Within LAK on r²SCAN geometries, an O atom (bonded to 4 In; 3.29 Å from the defect) at an O vacancy with one H 3.6 Å away (charge -1; as H on metal; the missing O was bonded to 3 In and 1 Zn; the metals nearest to the vacant site are In at 1.7 Å, In at 2.0 Å, In at 2.3 Å, In at 3.5 Å and In at 3.9 Å) in amorphous phase of In-Ga-Zn-O with 10:1:1 cation stoichiometry (remark: such values missed their lab check; a learned potential made the glass; it may ionize in a larger cell; metals trap two of the electrons, and in HSE06 such forms are almost never as stable as charge +1) is found to have a ¹⁷O QCC (C_Q) of -2.34 MHz.
A pair of Ta atoms, each substituting for Cu, in copper in Fm3̄m, cubic (supercell, N_sites = 108) was studied in r²SCAN (remark: not checked against measurements; the interaction reaches far, so further shells and periodic images may matter; only an order of magnitude, with no vibrational entropy), where its log10 of the equilibrium association constant K = [XY]/([X][Y]) in dilute solution at 100 °C (pair and free-solute concentrations per host atom) equals 4.0 and its log10 of the equilibrium association constant K = [XY]/([X][Y]) in dilute solution at 400 °C (pair and free-solute concentrations per host atom) equals 2.8.
cadmium-doped GaSb (F-43m) with a dopant concentration of 2.7×10²⁰ atoms/cm³ (1.56% of the gallium replaced) (periodic impurity array (q = 0), undoped r2SCAN+rVV10 latt. params., w/o SOC) was studied in r²SCAN (remark: not checked against measurements), where its rms hole–impurity matrix element times supercell volume at momentum transfer 0.45 Å⁻¹, 0.22 eV from the band edge equals 69 eV Å³.
N₂H₄(ads) on Ru(101̄5) at a preadsorbed DMBD coverage of 1.2 nm⁻² (1.69 nm² cell, dmbd: 2,3-dimethylbutadiene) was studied in r²SCAN+rVV10//rev-vdW-DF2 (remark: the same calculation in rev-vdW-DF2 missed its lab check on clean surfaces; the clean surface's cell may differ in width), where its weakening of adsorption relative to the clean surface (positive if weaker) equals 0.18 eV.
Within HSE06, Ni on Zn's site in wurtzite ZnO in P63mc (charge 0, spin 1, about Cs symmetry, nucleus: O with 4 Zn at 1.97 to 1.98 Å, 3.18 Å from the atom with the most spin) (remark: rough, as it's sensitive to the k-mesh) is found to have an oxygen-17 hyperfine interaction tensor eigenvalue closest to zero of 0.24 MHz, a ¹⁷O principal hyperfine coupling constant (middle by magnitude) of 0.25 MHz, a ¹⁷O principal hyperfine coupling constant (largest in magnitude) of -1.00 MHz and a core-polarisation term of the isotropic ¹⁷O HFCC of 0.07 MHz.
Within PBEsol ΔSCF on r²SCAN+rVV10 geometries, a Si atom (in H4Si2; bonded to 2 H and Si, and to N of the surface; one of 2 alike) of reacted Si2H6 (split into H4Si2 (on N) and 2 × H (on Ga)) on bare GaN(10-10) (coverage 1.01 per nm²) (remark: not checked against measurements; other products may be lower) is found to have a BE(Si 2p3/2) − BE(Si 2p3/2, Si bonded to 3 H and Si in Si₂H₆ gas) of -0.59 eV.
An O atom (neighbours Zn at 1.93 Å (which has 4 O), Zn at 1.97 Å (4 O), In at 2.15 Å (5 O), In at 2.24 Å (6 O)) in amorphous indium zinc oxide with an atomic In:Zn ratio of 1:3 (defect-free, melt-quenched sample 6, broadened by 1 eV, energy scale aligned to the experimental peak of ZnO) was studied in r²SCAN with a full core hole (remark: not checked against measurements; a learned potential made the glass), where its absolute height of the 1st of 2 peaks in the oxygen K-edge absorption spectrum equals 1.30 Mb and its O K-edge XAS intensity at the top of peak 2 of 2 (as a cross section) equals 0.35 Mb.
Er on the Be site in wurtzite beryllium oxide was studied in HSE06 (remark: the carriers may be the host's own; this method missed its lab check on levels), where its zero-phonon transition energy for hole capture by the q = 0 defect equals 7.80 eV, its E_rel (h⁺ capture at q = 0) equals 1.12 eV, its mean energy of the phonons coupled to hole capture by a centre of charge 0 equals 104 meV, its lower bound on the HR factor for hole capture at charge 0 equals 10.7, its classical NMP hole-capture barrier (initial charge state 0) equals 10.01 eV and its emission maximum assuming radiative hole capture by a center of charge 0 equals 6.68 eV.
An O atom (bonded to 3 Zn at 1.87 to 1.93 Å) in amorphous gallium zinc oxide with an atomic Ga:Zn ratio of 1:5 (melt-quench model no. 5, without defects) was studied in r²SCAN with semicore states (remark: such values missed their lab check; a learned potential made the glass), where its ¹⁷O QCC (C_Q) equals 2.78 MHz.
K migration by the vacancy mechanism in Pd2Si in P-62m (on Pd's site, paired with a vacancy of Pd, rich limits set by the pure elements or spontaneous vacancies, ignoring other compounds) was studied in optB86b-vdW on r²SCAN geometries (remark: the same calculation in r2SCAN missed its lab check; diffusion in real samples may be far faster), where its diffusion activation energy at the equilibrium vacancy concentration under Pd-rich conditions equals 2.39 eV and its diffusion activation energy at the equilibrium vacancy concentration under Si-rich conditions equals 1.38 eV.
A C atom (in a molecule with no bond to the surface; bonded to 3 H and N; one of 6 alike) of intact adsorbed HfCp(NMe2)3 on α-cristobalite SiO2(101) with 2.4 OSiMe3 and 2.4 OH per nm² (coverage 0.61 per nm²) was studied in PBEsol ΔSCF on r²SCAN+rVV10 geometries (remark: not checked against measurements; one of several forms of this termination), where its binding-energy shift of the C 1s photoelectron line from that of C with 3 H and one N as bonded neighbours in the gaseous HfCp(NMe2)3 precursor equals -0.76 eV.
Within ωB97M-V/SMD//B3LYP-D4, water-induced Si–N bond scission in aqueous SiF₃-NHCH₃ (a molecular model of SiCN) (associative pathway in pure water, 3 extra explicit H2O) (remark: this method missed its lab check; ωB97M-V's Si-N barriers are far below those from measured etch rates) is found to have an overall free-energy barrier ΔG‡ (25 °C, largest climb from the reactants or any earlier minimum) of 47.1 kJ/mol and a log10 k (Eyring, per bond, k in s⁻¹, 25 °C, pure water) of 4.5.
A Mn interstitial defect paired with a substitutional Au dopant in diamond cubic silicon (charge 0, spin 2, about Cs symmetry, nucleus: Si with 3 Si at 2.33 to 2.38 Å, 1 Au at 2.47 Å and 1 Mn at 2.73 Å, 2.73 Å from the atom with the most spin, mean of 2 alike) was studied in r²SCAN on HSE06 geometries (remark: sensitive to the k-mesh; the isotropic part lacks core polarization), where its A_iso(²⁹Si) equals 16.8 MHz and its ²⁹Si dipolar hyperfine coupling T (A∥ = a_iso + 2T) equals 4.03 MHz.
Interstitial Rh in 4H-SiC in P63mc (4H polytype, charge +1, spin 1, about C3v symmetry, nucleus: Si with 4 C at 1.86 to 1.95 Å and 1 Rh at 2.57 Å, 2.57 Å from the atom with the most spin, mean of 3 alike) was studied in r²SCAN on HSE06 geometries (remark: the ground state is unsure), where its spin density integrated over the atom's Voronoi cell equals 0.009 electrons.
β-Ga2O3 (C2/m) with Re on 8.33% of the Ga sites (3.2×10²¹ cm⁻³) (periodic array of neutral dopants, site beside 6 O, at the undoped r2SCAN lattice, no spin-orbit coupling) was studied in r²SCAN (remark: not checked against measurements; dopant states pin the Fermi level, so the carrier count is an estimate), where its average energy above EV of the second-lowest minority-spin Re d-derived level in the CB equals 4.94 eV, its E_bottom of the second-lowest minority-spin Re d level in the CB measured from the VBM equals 4.57 eV, its top of the second-lowest minority-spin d level of Re in the conduction band relative to EV equals 5.24 eV, its filling of the second-lowest minority-spin Re d level in the conduction band equals 0.0 % and its fraction on Re of the second-lowest minority-spin Re d level in the conduction band equals 76 %.
Within HSE06 ΔSCF on r²SCAN+rVV10 geometries, a Si atom (bonded to 3 C and Cl) of intact adsorbed SiMe3Cl on hydroxylated (1̄11) facet of m-HfO₂ bearing 2.3 terminal and 2.3 bridging OH groups plus 2.3 adsorbed H₂O per nm² (0.76 nm⁻² coverage) (remark: its lab check passed, but had no case like this) is found to have a Si 2p3/2 core ionization energy (relative to the vacuum level of the surface with no adsorbate, calibrated using one experimental peak) of 106.61 eV.